When sodium monouranate [No. 55] is calculated with r²SCAN, of the electrons alone, at long wavelengths, the refractive index is 1.892 and the birefringence is 0.471.

We ran HSE06, on the structure from r²SCAN+U, of the electrons alone, at long wavelengths on CaLaFeSbO6 [No. 4] and found that its refractive index is 2.006 and its birefringence is 0.019.

We ran HSE06, on the structure from r²SCAN+U, of the electrons alone, at long wavelengths on ScCrO3 [Pnma] and found that its refractive index is 2.206 and its birefringence is 0.062.

We ran r²SCANh, of the electrons alone, at long wavelengths on Rb2TeS4 [No. 14] and found that its refractive index is 1.986 and its birefringence is 0.384.

We ran HSE06+D3, of the electrons alone, at long wavelengths on NaSbTe2 [R-3m] and found that its refractive index is 3.797 and its birefringence is 1.354.

We ran HSE06, of the electrons alone, at long wavelengths on tricalcium uranate [No. 148] and found that its refractive index is 1.830 and its birefringence is 0.027.

When CuCo2SiO5 [No. 12] is calculated with HSE06, on the structure from r²SCAN+U, of the electrons alone, at long wavelengths, the refractive index is 1.876 and the birefringence is 0.066.

When Ag2HgO2 [No. 96] is calculated with HSEsol, of the electrons alone, at long wavelengths, the refractive index is 2.483 and the birefringence is 0.207.

When SnVO4 [No. 109] is calculated with HSE06, on the structure from r²SCAN+U, of the electrons alone, at long wavelengths, the refractive index is 2.327 and the birefringence is 0.052.

We ran HSE06, on the structure from r²SCAN+U, of the electrons alone, at long wavelengths on CuNiV4O12 [No. 2] and found that its refractive index is 2.240 and its birefringence is 0.198.

When γ-cobalt metavanadate [No. 2] is calculated with HSE06, on the structure from r²SCAN+U, of the electrons alone, at long wavelengths, the refractive index is 2.262 and the birefringence is 0.184.

When Ruddlesden–Popper Ba3Zr2O7 is calculated with r²SCAN, of the electrons alone, at long wavelengths, the refractive index is 2.065 and the birefringence is 0.016.

We ran r²SCAN+U, of the electrons alone, at long wavelengths on VSbO5 [No. 15] and found that its refractive index is 1.987 and its birefringence is 0.146.

When Zn2Fe3GaO8 [No. 166] is calculated with HSE06, on the structure from r²SCAN+U, of the electrons alone, at long wavelengths, the refractive index is 2.112 and the birefringence is 0.036.

When strontium zinc oxide [No. 62] is calculated with r²SCAN, of the electrons alone, at long wavelengths, the refractive index is 1.969 and the birefringence is 0.049.

We ran HSE06, on the structure from r²SCAN+U, of the electrons alone, at long wavelengths on GeV3O9 [P4/ncc] and found that its refractive index is 1.896 and its birefringence is 0.078.

When Gd6TeO12 [No. 148] is calculated with HSE06, on the structure from r²SCAN, of the electrons alone, at long wavelengths, the refractive index is 1.960 and the birefringence is 0.024.

When BaV2O6 [C222] is calculated with LDA, of the electrons alone, at long wavelengths, the refractive index is 2.006 and the birefringence is 0.099.

We ran HSE06, on the structure from r²SCAN+U, of the electrons alone, at long wavelengths on Gd2ZrO5 [No. 14] and found that its refractive index is 2.026 and its birefringence is 0.074.

In the lab, MoO3 (Pnma) shows a refractive index of 2.3. We ran PBEsol, of the electrons alone, at long wavelengths on molybdenum trioxide [No. 60] and found that its refractive index is 2.488 and its birefringence is 0.576.

We ran HSE06, on the structure from r²SCAN+U, of the electrons alone, at long wavelengths on Sr2NiMoO6 [I4/m] and found that its refractive index is 2.174 and its birefringence is 0.003.

When NiAlTeO6 [Pc] is calculated with HSE06, on the structure from r²SCAN+U, of the electrons alone, at long wavelengths, the refractive index is 2.250 and the birefringence is 0.292.

When DyNbO4 [I41/a] is calculated with PBE0, of the electrons alone, at long wavelengths, the refractive index is 2.033 and the birefringence is 0.059.

We ran HSE06, of the electrons alone, at long wavelengths on gadolinium titanium tantalate [No. 149] and found that its refractive index is 2.074 and its birefringence is 0.215.